{"compound": "Ag2SnSbTe4", "space_group": "P2/m", "system": "neutral Sn on the Sb site (Sn_Sb), 32-atom simulation cell", "method": "HSE03", "D(E) averaged from about 0.4 eV below to about 0.4 eV above EF [states/eV per atom]": 0.264}
{"compound": "(100) ThCr2Si2-type SrCo2Si2 surface", "system": "7.8 Å thin film", "method": "r2SCAN", "D(E) averaged from about 0.2 eV below to about 0.2 eV above EF [states/eV per atom]": 0.497}
{"compound": "strontium platinum iodide (Sr2PtI)", "space_group": "P21/m", "system": "(001) slab, 9.0 Å thin film", "method": "PBEsol", "vacuum work function [eV]": 3.10}
{"compound": "SnGe2Se2Te", "space_group": "P3m1", "system": "Bi substituting for Ge (site 2 of 4), 1 in 12", "method": "HSE06", "remark": "doubtful: it includes the strain energy of another functional's geometry", "substitution energy [eV]": 0.47}
{"compound": "CsAgPbF6", "space_group": "P312", "system": "neutral Li interstitial, 27-atom cell, from the pure elements", "method": "r2SCAN", "E_f [eV]": -3.33}
{"compound": "(100) intermetallic AuAg8 surface", "space_group": "I4/mmm", "system": "12.9 Å thin film", "method": "HSE06", "remark": "doubtful", "D(E) averaged from about 0.2 eV below to about 0.2 eV above EF [states/eV per atom]": 0.227}
{"compound": "(100) ScCoBN surface", "space_group": "P4/nmm", "system": "9.9 Å thin film", "method": "LDA", "remark": "doubtful: it includes the strain energy of another functional's geometry", "specific surface energy [J m⁻²]": 2.81}
{"compound": "cesium potassium cadmium fluoride (CsK2CdF5)", "space_group": "Immm", "system": "(100) slab, 8.7 Å thin film", "method": "vdW-DF3-opt2", "remark": "doubtful: it includes the strain energy of another functional's geometry", "specific surface energy [J m⁻²]": 0.36}
{"compound": "intermetallic MgZr2Pt2", "space_group": "P4/mbm", "method": "rev-vdW-DF2", "D(E) averaged from about 0.4 eV below to about 0.4 eV above EF [states/eV per atom]": 0.640}
{"compound": "intermetallic Rh3Sn", "space_group": "I4/mmm", "system": "Ga at the Sn position (Ga_Sn), site fraction 1/8", "method": "r2SCAN", "lattice constant a [Å]": 3.982, "c-axis length [Å]": 7.567, "mean dopant-site bond length (CN = 12) [Å]": 2.713, "volumetric strain based on volume per atom [%]": -1.071}
{"compound": "WGeSi", "space_group": "I4mm", "system": "neutral W monovacancy (V_W) (next to 5 Ge and 5 Si), 36-atom supercell, referenced to the pure elements", "method": "OFR2", "remark": "doubtful: it includes the strain energy of another functional's geometry", "E_f [eV]": 2.53}
{"compound": "cesium magnesium chloride (Cs2MgCl4)", "space_group": "I4/mmm", "method": "HSE06+BSE", "binding energy Eb of the lowest-energy direct exciton [eV]": 0.930, "EX (lowest bright state) [eV]": 5.410, "refractive index n at 589 nm with electron-hole interaction": 1.793}